{"compound": "hexagonal CrN", "space_group": "P-6m2, No. 187", "system": "-1.2% (11-20) biaxial strain", "method": "PBE", "unit-cell parameter a [Å]": 2.661, "c-axis length [Å]": 2.565, "ρ_calc [g/cm^3]": 6.907, "nearest-neighbor distance averaged over all atoms [Å]": 1.998, "min. Cr–1NN distance [Å]": 1.998, "longest Cr–X distance (X = first-shell neighbor) [Å]": 2.011, "experiment": "unstrained CrN (NaCl type, Fm-3m): density 6.1 g/cm³ (X-ray density, X-ray powder diffraction)"}
{"compound": "orthorhombic ScBN₂", "space_group": "Pmm2, No. 25", "method": "PET-MAD-S 1.6 (machine-learned potential)", "remark": "doubtful: it includes the strain energy of another functional's geometry", "E_f [eV atom⁻¹]": -0.89}